Formula	Space group	Case	experiment	Theory	Remark	Result
SrSiO3	P-1	Cr substituting for Si (site 3 of 3), 1 in 6	-	AM05+U	-	net μ_spin per cell 2 μ_B; maximum site-projected spin moment 1.937 μ_B
Mo4InGeC2	P-6m2	(11-20) surface, 6.2 Å film	-	PBEsol	-	surface energy per unit area 2.38 J m-2
yttrium palladium silicide YPd2Si2	I4/mmm, tetragonal	(100) slab, 12.3 Å film	-	r2SCAN	-	surface energy per unit area 1.70 J m-2
WFePt2	I4/mmm	(100) surface, 5.7 Å film	-	r2SCAN	doubtful: it includes the strain energy of another functional's geometry	surface energy per unit area 2.58 J m-2
Bi2STeI2	Pm, monoclinic	2D form, 1 layer	-	rVV10	-	ΔHf -0.47 eV/atom
V-Ni compound VNi	P4/mmm, tetragonal	(110) slab, 5.3 Å film	-	PBEsol	-	electronic density of states near the Fermi level (within about 0.2 eV) 1.086 states/eV per atom
K-Tl compound KTl	P63/mmc, hexagonal	-	KTl (Cmce): formation enthalpy -13.5 kcal/mol (298 K)	LDA	doubtful: it includes the strain energy of another functional's geometry	ΔHf -0.13 eV/atom
Fe-Co-Ni compound FeCo4Ni3	R3m, rhombohedral	(11-20) slab, 3.7 Å film	-	PBEsol	doubtful	electronic density of states near the Fermi level (within about 0.2 eV) 1.476 states/eV per atom; degree of spin polarisation around EF -69.43 %